Computed values

ordered PdIn0.5Al1.5 [Fmm2, #42] by MACE-MPA-0 (machine-learned potential) → bulk elastic modulus 97 GPa